BaLi₂HfSe₃S (Cm, No. 8) by AM05 (remark: doubtful: it includes the strain energy of another functional's geometry) → formation energy per atom -1.4 eV per atom
MoNi₂Al (P4/mmm, No. 123), +4.5% shear deformation between [110] and [001] by GGA-PBEsol → lowest zone-center optical phonon frequency (negative if imaginary) 158.8 1/cm
RbFeF₆ (R3̄m, No. 166), keeping the RbRuF₆ lattice by MGGAC → max. atomic spin moment ms 2.497 μ_B
Ga7AlN5As3 (P3m1), -1.5% biaxial strain in the (0001) plane by SevenNet-0 (machine-learned potential) → lowest zone-center optical phonon frequency (negative if imaginary) 54.41 1/cm
Mn₄Fe₃Ni (Fmm2, No. 42) by GGA-PBEsol → longitudinal sound speed in the polycrystalline material 7.652 km/s, transverse acoustic velocity vT in polycrystalline form 4.320 km/s, θD from elastic constants 662.0 K
tetragonal LaVO4 (I41/amd) by r²SCAN → formation energy per atom -3.3 eV per atom
Ga₃AlAs₂Sb₂ (Cmm2, No. 35) by HSE → calculated band-gap energy 0.8 eV
SrZnNBr (R3̄m, No. 166) by PET-MAD-S 1.6+D3(BJ) (machine-learned potential) → formation energy per atom -1.0 eV per atom